When ZnCdVN3 (space group Cm) is calculated with DFT-PBEsol, the atomic volume is 12.6 Å³/atom.

We ran DFT-PBEsol on Cd5S4Se (space group R3m, no. 160) (ε_biax = +0.5% in the (0001) plane) and found that its hole effective mass m_h* harmonically averaged over directions is 0.290 m₀, its E_strain is 0.250 meV/atom and its mean in-plane normal stress in the tension-positive convention is 0.481 GPa.

When AuNb8 (space group I4/mmm, no. 139) (ε_biax = +2% in the (001) plane) is calculated with HSE12s, the DOS within ~0.2 eV of E_F is 0.739 states/eV per atom, the E_strain is 11.21 meV/atom and the mean in-plane normal stress in the tension-positive convention is 4.848 GPa.

When rocksalt potassium bromide (-1.5% uniaxial strain parallel to [111]) is calculated with evGW0@r2SCAN, the computed direct gap E_g,dir is 7.718 eV. Experiment gives unstrained KBr (rock salt, Fm-3m) a band gap of 7.4 eV (mostly low-temperature values).

We ran DFT-PBEsol on Al7CoW2Ti2 (space group Imm2, no. 44) and found that its atomic volume is 14.6 Å³/atom.

We ran rVV10 on Ta2NiCl12 (space group P-1, no. 2) (-3.6% strain along the [100] axis, no transverse cell relaxation) and found that its largest on-site spin moment is 1.463 Bohr magnetons, its E_strain is 5.011 meV/atom and its tension-positive uniaxial stress is -2.014 GPa.

We ran DFT-HSE06 on Na2AgCl3 (space group P-3m1, no. 164) (in the KNa2Cl3 lattice) and found that its computed direct gap E_g,dir is 4.177 eV.

When Bi3Cd4K (space group P4/mmm, no. 123) is calculated with DFT-r2SCAN, the computed band gap is 0.00 eV.

We ran r2SCAN-L on W3NbS3Se5 (space group P3m1, no. 156) (ε_biax = -2% in the (0001) plane) and found that its DOS within ~0.4 eV of E_F is 0.277 states/eV per atom.

We ran DFT-r2SCAN on PdIrRaSe6 (space group P-6m2, no. 187) (remark: doubtful: the cell's symmetry or starting geometry may have kept it from a lower structure) and found that its volumetric mass density is 6.615 g/cc, its unit-cell edge length a is 6.624 angstrom and its unit-cell parameter c is 6.597 angstrom.

We ran MACE-MPA-0 (machine-learned potential) on Ni4MnY2As3 (space group P-4m2, no. 115) and found that its atomic volume is 15.9 Å³/atom.

We ran M05-2X on Y2CrAlO6 (space group P4/mmm) (remark: not the ground state) and found that its magnetization M is 0.30 μ_B/atom.

We ran WC on chromium monocarbide (CrC) (space group Fm-3m, no. 225) and found that its magnetization M is 0.32 μ_B/atom.

When ZnNi2Sc2 (space group Immm, no. 71) (ε_biax = -2.25% in the (010) plane) is calculated with PBEsol+DMFT, the maximum long-time d-shell magnetic moment in the paramagnetic phase is 0.033 Bohr magnetons, the maximum instantaneous local moment of a d shell is 0.984 Bohr magnetons and the m*/m_band is 1.083.

When ZnCu2GeSTe3 (space group Amm2, no. 38) is calculated with optPBE-vdW, the DOS within ~0.4 eV of E_F is 0.362 states/eV per atom.

We ran DFT-r2SCAN on Al2AgS4 (space group P-42m, no. 111) (ε_biax = +1% in the (001) plane) and found that its atomic volume is 22.2 Å³/atom.